Q: What does r²SCAN give for Ta2Se3 [P21/m, No. 11] (under biaxial strain of -3% in the (010) plane, other dimensions fixed)?
A: The average nearest-neighbor distance ⟨d_NN⟩ is 2.547 angstrom, the shortest Se–X distance (X in the first shell) is 2.492 angstrom and the longest Se–neighbour distance in the first coordination sphere is 2.890 angstrom.

Task: estimate the r²SCAN+rVV10 result for VPd2Al [Fm-3m, No. 225] (remark: not the ground state).
Answer: density of states N(E) averaged over approximately E_F ± 0.2 eV 0.718 states/eV per atom, ⟨v_F⟩ 4.002 10⁵ m/s, degree of spin polarisation around E_F 34.50 % and max. atomic spin moment m_s 2.029 μ_B

Task: estimate the PET-OMat-S+D3(BJ) (machine-learned potential) result for InGa5P5As [P3m1].
Answer: cell volume per atom 21 Å^3/atom

Task: estimate the r²SCAN result for Pd5Al3 [Cmmm, No. 65].
Answer: density of states N(E) averaged over approximately E_F ± 0.2 eV 0.363 states/eV per atom

Task: estimate the HSE06 result for Zr2N [P-31m, No. 162] (remark: doubtful: it includes the strain energy of another functional's geometry).
Answer: formation energy from the elements -1.3 eV per atom

Q: What does MACE-MPA-0 (machine-learned potential) give for Sc2C [I41/amd, No. 141]?
A: The cell volume per atom is 17 Å^3/atom.

Q: What does Hartree-Fock give for Sr2Ti2SnO8 [C2/m, No. 12]?
A: The cell volume per atom is 14 Å^3/atom.

Task: estimate the PET-OMAD-S (machine-learned potential) result for K2PbSe2 [P-3m1].
Answer: formation energy from the elements -0.8 eV per atom

Task: estimate the PET-OMat-S (machine-learned potential) result for SrScAg5 [I-4m2] (remark: without LO-TO splitting).
Answer: highest optical phonon frequency at Γ 223 cm⁻¹

Task: estimate the PBEsol result for LiGeSb [P63mc, No. 186].
Answer: density of states N(E) averaged over approximately E_F ± 0.2 eV 0.181 states/eV per atom, Voigt–Reuss–Hill shear modulus 15.13 GPa, isotropic Young's modulus in the Voigt–Reuss–Hill (VRH) scheme 38.50 GPa, C11 73.46 GPa, C12 27.26 GPa and C13 21.04 GPa

Q: What does PBEsol give for GaAlO2 [R-3m, No. 166] ([1-100] axis strained uniaxially by +1.2%)?
A: The density of states N(E) averaged over approximately E_F ± 0.2 eV is 0.026 states/eV per atom, the strain-induced change in total energy is 1.401 meV/atom and the axial stress under uniaxial loading (tensile positive) is 3.545 GPa.

Q: What does r²SCAN give for AgBi3S6 [P-1, No. 2]?
A: The formation energy from the elements is -0.3 eV per atom.

Task: estimate the HISS+SOC result for Nb2WB6 [R-3m].
Answer: cell volume per atom 9 Å^3/atom

Task: estimate the PBEsol on HSE06 bands+SOC result for ZnTe [F-43m].
Answer: μ_n (directional avg., T = 300 K) 1233 cm² V⁻¹ s⁻¹ and μ_h (300 K, directional average) 143.3 cm² V⁻¹ s⁻¹
Measurements on ZnTe (F-43m) find an electron mobility of 330 cm²/(V s) (zincblende) and a hole mobility of 100 cm²/(V s) (zinc blende, approximate).

Q: What does PBEsol give for Ga6N2P3As [P3m1]?
A: The cell volume per atom is 17 Å^3/atom.

Task: estimate the r²SCAN result for Cu2HgIn2Se5 [Cm, No. 8].
Answer: cell volume per atom 26 Å^3/atom

Q: What does MACE-MPA-0 (machine-learned potential) give for PdCuAsS [P4/nmm, No. 129]?
A: The formation energy from the elements is -0.1 eV per atom.

Q: What does PBEsol give for Zn5SSe3Te [Imm2, No. 44]?
A: The bulk elastic modulus is 64 GPa.

Task: estimate the PBEsol result for CuAuAl2S4 [I-4, No. 82] (remark: without LO-TO splitting).
Answer: highest optical phonon frequency at Γ 450 cm⁻¹

Task: estimate the HSE06 result for Li2GaAlSe2S2 [C2, No. 5].
Answer: formation energy from the elements -1.2 eV per atom

Task: estimate the r²SCAN result for NaRhSe2 [R-3m, No. 166] (remark: doubtful).
Answer: one-third of the trace of the high-frequency dielectric tensor 11.70 and static refractive index n(0) averaged over directions 3.420

Task: estimate the PBEsol result for Al5Si [Cmmm, No. 65].
Answer: formation energy from the elements 0.0 eV per atom

Q: What does HSE06 give for PtPN [P213, No. 198]?
A: The calculated band gap E_g is 2.2 eV.

Q: What does HSE06 give for ScBiO3 [Cc, No. 9] ((001)-plane biaxial strain: +1.5%)?
A: The calculated minimum direct band gap is 4.226 eV, the strain-induced change in total energy is 3.117 meV/atom and the avg. in-plane stress (+ = tension) is 2.383 GPa.